melt-quenched amorphous InGaZnO$_4$ (quench rate 270 K/ps), O atom (bonded to 1 In and 2 Ga; 2.51 Å from the defect) at interstitial H (charge +1; as a hydroxyl; nearest metals Ga at 2.3 Å, In at 2.5 Å, Ga at 2.5 Å, Zn at 2.6 Å and Ga at 2.7 Å) / LAK on r2SCAN geometries (remark: such values missed their lab check; a learned potential made the glass) / ¹⁷O NMR quadrupolar coupling parameter C_Q: 5.01 MHz
single Ru vacancy at the surface of an hcp Ru(10-12) slab, ideal cut, lowest-energy termination / DFT-PBEsol (remark: not checked against measurements) / energy of formation, E$_f$, measured from the bulk: 0.87 eV
F on O's site in a stack of monoclinic HfO2(010) between W(110) electrodes, 9.7 Å from the electrode's outer plane at interface 1, in the monoclinic HfO2, at a site bonded to 3 Hf, 9.4×10¹³ per cm² / DFT-r2SCAN (remark: one site in one model; not checked against measurements) / formation energy at the metal gate Fermi level, chemical potentials from F$_2$ and O$_2$ molecules: 0.40 eV
gaseous SnCl2(NEtMe), name: dichloro(ethylmethylamido)tin / PBE0-D3(BJ)//ωB97X-D3(BJ) (remark: not checked against measurements) / vertical ionisation energy (VIE): 8.68 eV / electron affinity (vertical): 2.36 eV / adiabatic electron affinity EA_ad: 2.94 eV / vertical detachment energy of the anion: 3.54 eV
reaction Ir(cod)* → Ir* + cod* on Al/Ir-terminated IrAl(110), cod: 1,5-cyclooctadiene / r2SCAN+rVV10//rev-vdW-DF2 (remark: the same calculation in rev-vdW-DF2 missed its lab check; a much lower path may exist; DFT didn't follow the whole path) / reaction barrier measured from the adsorbed reactant: 2.60 eV
the gas-phase dissociative electron attachment e⁻ + Ga(vinyl)2 → Ga(vinyl) + C2H3⁻ / PBE0-D3(BJ)//ωB97X-D3(BJ) (remark: not checked against measurements) / thermodynamic energy threshold E$_{thr}$ at 0 K: 1.26 eV
amorphous Si$_3$N$_4$ with one added Rh atom, charge +1, Fermi level at mid-gap, mean over cells' lowest sites / PBEsol on r2SCAN geometries (remark: not checked against measurements; a learned potential made the glass; the guest binds to a flaw of the glass in some cells) / dissolution energy relative to bulk Rh: 1.84 eV / E$_{sol}$ vs. isolated Rh atom: -4.83 eV
rhombohedral CaSi$_2$ (R-3m), V_CaV_Si / RPBE + transition-state theory with r2SCAN vibrations (remark: the same calculation in r2SCAN missed its lab check on diffusion in compounds; a lower path may exist) / lg D of the migrating defect in the [001] direction (c axis), D in cm² s⁻¹, 300 °C: -24.0
tetragonal HfSiO$_4$ (I4$_1$/amd), substitutional Bi impurity at the Hf site, in its lowest form at each charge / DFT-r2SCAN (remark: not checked against measurements) / charge-state -1 relaxation volume, Fermi level pinned to the valence band edge: 14.7 Å3 / relaxation volume in charge state -1 with the Fermi level at the conduction band minimum: 10.7 Å3 / gradient of formation energy against tensile biaxial strain, (001) plane, charge -1, p-type limit (E$_F$ at VBM): -288 meV/% / rate of change of formation energy with axial tensile strain, stress applied along [100] only, charge -1, electron chemical potential at the valence band maximum: -137 meV/%
rock-salt MgO, substitutional Hg impurity at the Mg site, in its lowest form at each charge / DFT-HSE06 (remark: not checked against measurements) / transition level ε(2+/1+) measured from the VBM: 0.51 eV / pressure dependence of the (+2/+1) level above E$_V$, d(E$_T$ − E$_V$)/dP: -4 meV/GPa / pressure coefficient of E$_C$ − ε(+2/+1): 68 meV/GPa
amorphous indium gallium zinc oxide with an atomic ratio of In:Ga:Zn = 1:2:1, O atom (neighbours Ga at 1.83 Å (which has 3 O), Ga at 1.90 Å (4 O), Zn at 2.04 Å (4 O); 2.46 Å from the defect) at an O vacancy holding two H (charge 0; as two H on metals; the missing O was bonded to 1 In, 2 Ga and 1 Zn; nearest metals Ga at 1.8 Å, Ga at 2.1 Å, In at 2.1 Å, Zn at 2.6 Å and Zn at 3.6 Å) / HSE06 on r2SCAN geometries (remark: such values missed their lab check; a learned potential made the glass) / ¹⁷O NMR quadrupolar coupling parameter C_Q: 5.22 MHz / quadrupole asymmetry parameter η: 0.44
methylated amorphous SiO2 (a model of SiOCH), with 2.8 Si-CH3 and 1.4 OH per nm², reaction [C4H9O3P]H* + RuO4 → [C4H9O3P]ORuO2(OH)* at a full inhibitor layer of butylphosphonic acid (bound by BuPO3H2 + OH* → PC4H10O3* + H2O; 0.7 per nm²), 1.45 nm² cell, gas at 10 Pa / transition-state theory on rev-vdW-DF2//r2SCAN+rVV10 (remark: not checked against measurements; one patch of a glass that a learned potential made; the slab may have a lower form; with estimated vibrations) / Arrhenius activation energy for reaction from the adsorbed state (250 °C): 0.83 eV / log k (base 10, k in s⁻¹) for the surface reaction from the adsorbed state at 250 °C: 4.4 / decadic logarithm of the reverse reaction rate constant, k in s⁻¹, at 250 °C: -2.0 / log10 of the reactive sticking probability at 250 °C: -9.0